First-principles data

transition-state theory on r²SCAN+rVV10 predicts that the reaction MoOCl4 → MoOCl3* + Cl* at a full inhibitor layer of pyridine (bound by pyridine → C5H4N* + ½ H2; 4.6 per nm²), less one molecule per cell, on clean (110) facet of Mo (surface cell area 1.54 nm², p = 10 Pa) (remark: not checked against measurements; from a constrained structure, not a true saddle; the inhibitors move aside, over an unknown barrier; with estimated vibrations) has a log10 of the net turnover frequency in s⁻¹ at 250 °C, neglecting competing reactions of 4.2, a log10 of the net turnover frequency in s⁻¹ at 400 °C, neglecting competing reactions of 4.1 and a log10 of the net turnover frequency in s⁻¹ at 550 °C, neglecting competing reactions of 4.1.
HSE06-D3(BJ)//r²SCAN+rVV10 predicts that the ligand transfer F* + AlCl(CH3)2 → CH3* + AlFCl(CH3), which hands CH3 to a top Al atom (originally bonded to 3 O and 3 F) on fluorinated α-Al2O3(0001), with 15.3 F per nm² (1.37 nm² cell) (remark: not checked against measurements) has an E_ads of the reactant prior to reaction (more negative = stronger binding) of -0.50 eV and a ΔE_r between separated reactants and separated products, surface in its lowest-lying structure found of 0.92 eV.
ωB97X-D3(BJ) gives gaseous Mo(MeCp)(CO)2(NO)⁺ (doublet, cation of: dicarbonyl(methylcyclopentadienyl)(nitrosyl)molybdenum) a shortest distance from the central molybdenum atom to a ligand carbon atom of 2.112 angstrom, a longest Mo–C distance from the central atom to a ligand of 2.337 angstrom, a distance between the molybdenum and nitrogen atoms of 1.803 angstrom, a ∠C–Mo–C of 99 °, a smallest C-Mo-MeCp angle of 121 degrees and a largest C-Mo-MeCp angle of 122 degrees.
PBEsol ΔSCF on r²SCAN+rVV10 geometries gives a Cl atom (bonded to Ti, and to 2 Rh of the surface; one of 2 alike) of intact adsorbed TiCl4 on uncovered (111) face of rhodium (surface concentration Γ = 1.01 nm⁻²) (remark: not checked against measurements) a Cl 2p3/2 core-electron binding energy shift (ΔCEBE) relative to Cl bound to Ti in an isolated TiCl₄ molecule once the adsorbate-free substrate's work function is added of -1.98 eV.
r²SCAN on r²SCAN+rVV10 geometries gives Y_Al substitutional defect at the 180° DW on (21-30) in wz-AlN (defect of charge 0, one per 81 Å² of domain wall, -2% biaxial strain at right angles to the polar axis, IDB* advancing by moving its pre-existing kinks (one every 2½ cells)) (remark: not checked against measurements) a domain-wall step barrier through the defect, easier direction of 1.005 eV, a barrier to the wall stepping through the defect in the less favourable direction of 1.052 eV, a highest overall energy barrier for domain-wall motion past the defect in the easier direction of 1.475 eV, an E_a for domain-wall motion past the defect (overall, hard direction) of 1.515 eV and an activation energy for motion of an equal area of pristine domain wall of 1.248 eV.
HSE06-D3(BJ)//r²SCAN+rVV10 predicts that the reaction RuCpEt(CO)2 → Ru(C5H5)Et(CO)* + CO (RuCpEt(CO)2 = dicarbonyl(cyclopentadienyl)(ethyl)ruthenium) on β-Si3N4(0001) with 6.0 OH and 6.0 NH per nm² (1.50 nm² cell) (remark: not checked against measurements; the slab has a lower form) has a reaction energy from the separated reactants to the adsorbed products of 0.91 eV, a net reaction energy with reactants and products at infinite separation of 1.01 eV and a desorption energy of the gaseous by-product of 0.10 eV.
RPBE gives a single Cu adatom at a close-packed step on Cu(100) with Ge in every other edge site (remark: the same calculation in r2SCAN+rVV10 missed its lab check on barriers; the added element's arrangement is assumed) a migration barrier on the upper terrace, by hopping of 0.515 eV, an activation energy for adatom hopping along the foot of the step of 0.322 eV, a step-down diffusion barrier via the hopping mechanism, relative to the upper-edge site of 0.570 eV, an additional step-edge barrier for hopping down, taken as descent saddle energy minus terrace saddle energy of 0.123 eV, a step-edge exchange barrier for downward transport, referenced to the adatom at the upper edge of 0.287 eV and an Ehrlich-Schwoebel (ES) barrier, exchange mechanism, as descent saddle minus terrace saddle of -0.161 eV.
HSE06 (partly with r²SCAN force constants) + T-matrix and Boltzmann transport predicts that B on the Si site (B_{Si}) in zinc blende Ge₀.₅Si₀.₅ [F-43m] (ordered host, 1×10²⁰ defects per cm³ in charge state -1, at 300 K, within the RTA, excluding free-carrier scattering) (remark: the same calculation in r2SCAN missed its lab check on dopants that give free carriers; the real, disordered material conducts heat much less well) has a 50% accumulation frequency of the lattice thermal conductivity of 1.9 THz and a phonon mean-free-path threshold below which 50% of heat conduction occurs of 1100 nm.
harmonic transition-state theory on RPBE//rev-vdW-DF2 gives the reaction CH2NH* → CHNH* + H* on Hf/N-terminated HfN(100) (remark: the program warned about an electronic state) a log10 of the forward rate constant in s⁻¹ at 200 °C of 5.4, a log10 of the forward rate constant in s⁻¹ at 300 °C of 6.7, a log10 of the forward rate constant in s⁻¹ at 400 °C of 7.6, a lg(k_rev/s⁻¹) at 300 °C, site-normalised, unit coverages of 7.2 and a log10 γ at 300 °C, γ = reaction probability per gas-surface collision of 0.0.
HSE06 on r²SCAN geometries gives a Zn atom (neighbours O at 1.89, 1.94, 1.99 and 2.02 Å; nearest metal Ga at 3.05 Å; 3.98 Å from the defect) at an O vacancy (charge +2; the missing O was bonded to 3 In and 1 Zn; nearest metals Zn at 2.1 Å, In at 2.5 Å, In at 2.8 Å, In at 2.9 Å and Zn at 3.2 Å) in amorphous mixed oxide of indium, gallium and zinc in the atomic proportions 5:1:3 (remark: such values missed their lab check; a learned potential made the glass; includes a lasting rearrangement of the glass; the sign means little, as η is near 1) a ⁶⁷Zn NQCC (C_Q) of -19.2 MHz and an asymmetry parameter η of the electric field gradient tensor of 0.90.
r²SCAN+rVV10 gives the reaction Ni(OH)* + Cl* + H2O(g) → Ni(OH)2* + HCl(g) at a top Ni atom (originally bonded to 5 Cl) on NiCl₂(10-14) surface (1.44 nm² supercell) (remark: not checked against measurements) a ligand uptake energy (negative = exothermic) of 0.39 eV.
HSE06 predicts that BaIr₂Si₂ [P2₁/c] (r2SCAN-relaxed structure, b < c < a) has a ⟨v_F⟩ of 4.64 ×10⁵ m/s.